surface-hydroxylated m-HfO2(-111) (2.3 OH_t and 2.3 OH_br per nm²), surface Hf atom (bonded to 6 O, and to C of the adsorbate; 1.6 Å below the adsorbate-free surface's top heavy atom) beside intact adsorbed (2,4-dimethylpentadienyl)(ethylcyclopentadienyl)ruthenium, adsorbed at a surface density of 0.76 × 10¹⁴ per cm² by PBEsol ΔSCF on r²SCAN+rVV10 geometries (remark: its lab check passed, but had no case like this; its calibration, in a metal, may not carry over; less sure for a transition metal in a compound) -> Hf 4f7/2 XPS peak position on a binding-energy scale zeroed at the adsorbate-free surface's vacuum level and calibrated with one measured line 21.11 eV